Calculated properties

At the DFT (PBEsol) level, tetragonal Hf2FeZn [P4/mmm] shows a magnetocrystalline anisotropy per volume (positive for an easy axis) of -0.200 MJ/m³, an orbital moment of the most magnetic element of 0.024 μB, a Poisson's ratio (Hill average) of 0.330, a longitudinal speed of sound in a polycrystal of 4.206 km/s, a transverse speed of sound in a polycrystal of 2.118 km/s and an elastic Debye temperature of 279.7 K.
According to DFT (PBEsol), CoGaGe [P4/nmm] (+1.2% biaxial strain in the (001) plane) has a strain normal to the (001) plane of -0.641 %.
According to SevenNet-l3i5+D3(BJ) (machine-learned potential), tetragonal C8H32N4O16P4 [I-4] (remark: without LO-TO splitting) has a highest zone-center phonon frequency of 3198 cm-1.
At the DFT (PBEsol) level, tetragonal CoVAl [I4mm] shows a density of states within about 0.2 eV of the Fermi level of 0.950 states/eV per atom, a mean Fermi velocity of 2.040 10⁵ m/s, a shear modulus (Hill average) of 96.17 GPa, a Young's modulus (Hill average) of 246.2 GPa, an elastic constant C11 of 294.0 GPa and an elastic constant C12 of 118.0 GPa.